{"formula": "C2Fe3", "sg": "Cmcm", "xc": "r²SCAN", "density of states within about 0.2 eV of the Fermi energy [states/eV per atom]": 0.499, "spin polarisation in the vicinity of the Fermi level [%]": -61.59, "highest spin magnetic moment among all atomic sites [Bohr magnetons]": 2.133}
{"formula": "AlCr2O6Sc", "sg": "R3", "xc": "CHGNet 0.3.0 (machine-learned potential)", "volume [Å^3/atom]": 10.3}